Calculations on polar o-ZrO$_{2}$ with 6.25% of the cations replaced by Cr and 1.56% of the O sites left vacant as compensation (relaxed lattice parameters and positions (zero stress), one Zr$_{30}$Cr$_{2}$O$_{63}$ SQS, no configurational averaging) with hybrid DFT (HSE06) (remark: not checked against measurements) yield a mean electronic dielectric constant of 4.68. Calculations on t-ZrO$_{2}$ (space group P42/nmc) with 3.12% Ca on cation sites, 1.56% compensating V_O and 1.56% uncompensated V_O, each per O site (relaxed lattice parameters and positions (zero stress), one Zr$_{31}$CaO$_{62}$ SQS, no configurational averaging) with hybrid DFT (HSE06) (remark: not checked against measurements) yield a mean electronic dielectric constant of 4.85. Calculations on tetragonal (P42/nmc) ZrO2 with uncompensated vacancies on 1.56% of the O sites (stress-free, Zr32O63 cell) with DFT (r2SCAN) (remark: not checked against measurements) yield a mean electronic dielectric constant of 5.27. Calculations on polar orthorhombic (space group No. 29) ZrO$_{2}$ co-substituted with La (6.25% of cation sites) and Ti (3.12% of cation sites) plus compensating O-site vacancies (1.56% of O sites) (relaxed lattice parameters and positions (zero stress), one Zr$_{29}$La$_{2}$TiO$_{63}$ SQS, no configurational averaging) with DFT-PBEsol (remark: not checked against measurements) yield a mean electronic dielectric constant of 5.53. With DFT (LDA), we obtain for tetragonal (P42/nmc) ZrO2 with Ti on 6.25% of the cation sites (clamped to the polar phase's (001) plane at -2% biaxial strain, in its own lowest orientation, one quasi-random Zr30Ti2O64 cell) (remark: not checked against measurements) a mean electronic dielectric constant of 5.66. Calculations on Zr-substituted Pca2₁ HfO$_{2}$, 50% of cation sites (relaxed lattice parameters and positions (zero stress), one Hf$_{16}$Zr$_{16}$O$_{64}$ SQS, no configurational averaging) with r2SCAN+rVV10 (remark: not checked against measurements) yield a mean electronic dielectric constant of 4.90. Calculations on tetragonal Hf$_{0.5}$Zr$_{0.5}$O$_{2}$ (P42/nmc) whose cation sites are 6.25% Al and 6.25% Gd and whose O sites are 3.12% vacant for charge compensation (relaxed lattice parameters and positions (zero stress), one Hf$_{14}$Zr$_{14}$Al$_{2}$Gd$_{2}$O$_{62}$ SQS, no configurational averaging) with hybrid DFT (HSE06) (remark: not checked against measurements; the tetragonal cell is distorted, and is tetragonal only on average) yield a mean electronic dielectric constant of 4.40. With hybrid DFT (HSE06), we obtain for In-doped tetragonal (P42/nmc) Hf$_{0.5}$Zr$_{0.5}$O$_{2}$ with In on 18.8% of cation sites and compensating vacancies on 4.69% of O sites (relaxed lattice parameters and positions (zero stress), one Hf$_{13}$Zr$_{13}$In$_{6}$O$_{61}$ SQS, no configurational averaging) (remark: not checked against measurements; the tetragonal cell is distorted, and is tetragonal only on average; nearer to cubic than to tetragonal) a mean electronic dielectric constant of 4.48. Calculations on tetragonal (P42/nmc) HfO2 with N on 9.38% of the anion sites and compensating vacancies on 4.69% of the O sites (stress-free, Hf32O55N6 cell) with r2SCAN+rVV10 (remark: not checked against measurements; the cell is held, and may deform if free) yield a mean electronic dielectric constant of 5.04. Calculations on Dy-doped tetragonal (P42/nmc) HfO$_{2}$ with Dy on 18.8% of cation sites and compensating vacancies on 4.69% of O sites (relaxed lattice parameters and positions (zero stress), one Hf$_{26}$Dy$_{6}$O$_{61}$ SQS, no configurational averaging) with DFT (LDA) (remark: not checked against measurements; the tetragonal cell is distorted, and is tetragonal only on average; nearer to cubic than to tetragonal) yield a mean electronic dielectric constant of 5.03. With r2SCAN+rVV10, we obtain for polar orthorhombic (Pca21) Hf0.5Zr0.5O2 with Lu on 12.5% of the cation sites and Ta on 12.5% of the cation sites (stress-free, one quasi-random Hf12Zr12Lu4Ta4O64 cell) (remark: not checked against measurements) a mean electronic dielectric constant of 4.92. Calculations on Ba-doped tetragonal (P42/nmc) Hf$_{0.5}$Zr$_{0.5}$O$_{2}$ with Ba on 3.12% of cation sites and compensating vacancies on 1.56% of O sites (film constrained in plane to the (001) net of the polar phase, biaxially strained by -2%, own lowest-energy orientation, alloy modeled by one Zr$_{16}$Hf$_{15}$BaO$_{63}$ SQS) with DFT (LDA) (remark: not checked against measurements; the tetragonal cell is distorted, and is tetragonal only on average) yield a mean electronic dielectric constant of 5.37. With DFT (r2SCAN), we obtain for HfO$_{2}$ in the polar orthorhombic Pca2_1 structure with W replacing 6.25% of the cations and 3.12% of the cation sites left empty for charge compensation (relaxed lattice parameters and positions (zero stress), one Hf$_{29}$W$_{2}$O$_{64}$ SQS, no configurational averaging) (remark: not checked against measurements) a mean electronic dielectric constant of 4.81. With DFT (r2SCAN), we obtain for tetragonal Hf$_{0.5}$Zr$_{0.5}$O$_{2}$ (P42/nmc) whose cation sites are 12.5% La and 6.25% Ce and whose O sites are 3.12% vacant for charge compensation (relaxed lattice parameters and positions (zero stress), one Hf$_{13}$Zr$_{13}$La$_{4}$Ce$_{2}$O$_{62}$ SQS, no configurational averaging) (remark: not checked against measurements; the tetragonal cell is distorted, and is tetragonal only on average) a mean electronic dielectric constant of 4.96. Calculations on polar orthorhombic (Pca21) ZrO2 with Al on 6.25% of the cation sites, Y on 6.25% of the cation sites and compensating vacancies on 3.12% of the O sites (stress-free, one quasi-random Zr28Al2Y2O62 cell) with DFT-PBEsol (remark: not checked against measurements; a more distorted form of the stress-free polar phase is lower) yield a mean electronic dielectric constant of 5.26. With DFT (r2SCAN), we obtain for Sr-doped tetragonal (P42/nmc) HfO$_{2}$ with Sr on 6.25% of cation sites and compensating vacancies on 3.12% of O sites (relaxed lattice parameters and positions (zero stress), one Hf$_{30}$Sr$_{2}$O$_{62}$ SQS, no configurational averaging) (remark: not checked against measurements; the tetragonal cell is distorted, and is tetragonal only on average) a mean electronic dielectric constant of 4.61. With r2SCAN+rVV10, we obtain for Ga-doped tetragonal (P42/nmc) Hf$_{0.5}$Zr$_{0.5}$O$_{2}$ with Ga on 6.25% of cation sites and compensating vacancies on 1.56% of O sites (film constrained in plane to the (111) net of the polar phase, biaxially strained by -3%, own lowest-energy orientation, alloy modeled by one Hf$_{15}$Zr$_{15}$Ga$_{2}$O$_{63}$ SQS) (remark: not checked against measurements; the tetragonal cell is distorted, and is tetragonal only on average) a mean electronic dielectric constant of 4.74. With hybrid DFT (HSE06), we obtain for tetragonal (P42/nmc) ZrO2 with Y on 12.5% of the cation sites, Ge on 6.25% of the cation sites and compensating vacancies on 3.12% of the O sites (stress-free, one quasi-random Zr26Y4Ge2O62 cell) (remark: not checked against measurements; the tetragonal cell is distorted, and is tetragonal only on average) a mean electronic dielectric constant of 4.52. With hybrid DFT (HSE06), we obtain for monoclinic Hf$_{0.5}$Zr$_{0.5}$O$_{2}$, space group P21/c, with Te substituted on 3.12% of the cation sublattice (relaxed lattice parameters and positions (zero stress), one Zr$_{16}$Hf$_{15}$TeO$_{64}$ SQS, no configurational averaging) (remark: not checked against measurements) a mean electronic dielectric constant of 4.44. With hybrid DFT (HSE06), we obtain for the tetragonal polymorph of Hf$_{0.5}$Zr$_{0.5}$O$_{2}$ (P42/nmc) with germanium replacing 25% of the host cations (relaxed lattice parameters and positions (zero stress), one Hf$_{12}$Zr$_{12}$Ge$_{8}$O$_{64}$ SQS, no configurational averaging) (remark: not checked against measurements; the tetragonal cell is distorted, and is tetragonal only on average; the cell is held, and may deform if free) a mean electronic dielectric constant of 4.37. Calculations on P21/c monoclinic Hf$_{0.5}$Zr$_{0.5}$O$_{2}$ with 12.5% Gd and 6.25% Ti cation-site substitution and 3.12% compensating O-site vacancies (relaxed lattice parameters and positions (zero stress), one Hf$_{13}$Zr$_{13}$Gd$_{4}$Ti$_{2}$O$_{62}$ SQS, no configurational averaging) with DFT-PBEsol (remark: not checked against measurements) yield a mean electronic dielectric constant of 5.08. Calculations on (Sr, Mo)-codoped t-ZrO$_{2}$ (P42/nmc) with dopants on 6.25% and 6.25% of cation sites, respectively (relaxed lattice parameters and positions (zero stress), one Zr$_{28}$Sr$_{2}$Mo$_{2}$O$_{64}$ SQS, no configurational averaging) with DFT (r2SCAN) (remark: not checked against measurements) yield a mean electronic dielectric constant of 5.07. With r2SCAN+rVV10, we obtain for Lu- and Ta-codoped o-HfO$_{2}$ (Pca2₁), Lu at 3.12% and Ta at 3.12% of the cation sublattice (relaxed lattice parameters and positions (zero stress), one Hf$_{30}$LuTaO$_{64}$ SQS, no configurational averaging) (remark: not checked against measurements) a mean electronic dielectric constant of 4.75. Calculations on t-phase HfO$_{2}$ (P42/nmc) doped with 12.5% Y (cation-site basis) and 6.25% F (anion-site basis) (relaxed lattice parameters and positions (zero stress), one Hf$_{28}$Y$_{4}$O$_{60}$F$_{4}$ SQS, no configurational averaging) with DFT (LDA) (remark: not checked against measurements; the tetragonal cell is distorted, and is tetragonal only on average) yield a mean electronic dielectric constant of 4.93.